Calculated properties

brucite-type H2CdO2, sheet, 2 layers thick
functional: PBE+D3(BJ)
energy of cleavage: 0.5 J/m2